theta-alumina (C2/m), (100)-oriented surface, 5.8 Å thick layer by DFT (PBE) => calculated band gap Eg 4.19 eV; vs measured: bulk Al2O3 (θ, C2/m): band gap = 7.4 eV
disilicon dinitride oxide (Cmc2_1) by DFT (PBE) => calculated band gap Eg 4.92 eV
potassium hexafluororhodate(IV), (10-10) surface slab, about 10 Å thick, with rubidium in place of the outermost potassium by DFT (r2SCAN) => calculated band gap Eg 0.39 eV
titanium disulfide (P-3m1) by WC => calculated band gap Eg 0.00 eV; vs measured: band gap = 0.17 eV (1T)
potassium sodium telluride (KNaTe) (Pnma), (001)-oriented surface, 13.9 Å thick layer by HSE06@PBE => calculated band gap Eg 2.54 eV
intermetallic NbRuCoAl (P4mm), (110)-oriented surface, 6.5 Å thick layer by DFT (PBE) => calculated band gap Eg 0.00 eV
beta-tin nitride, (0001)-oriented surface, 5.2 Å thick layer by HSEsol => calculated band gap Eg 0.92 eV; vs measured: bulk Sn3N4 (γ, spinel, Fd-3m): band gap = 1.55 eV
ordered Ba0.5Sr0.5O (P4/mmm) by PBE0@PBE => calculated band gap Eg 4.45 eV